Calculated properties

formula  functional  remark  refractive index at 1550 nm
glassy Te0.38Ge0.26As0.2Sb0.16  r2SCAN with HSE06's shift  a learned potential made the glass  4.968